According to B1WC, triclinic calcium aluminum gallium oxide Ca2Al7GaO14 [P1] (remark: doubtful: it includes the strain energy of another functional's geometry) has an E_mix (ref. CaGa4O7 and CaAl4O7, both C2/c) of 0.946 meV atom⁻¹.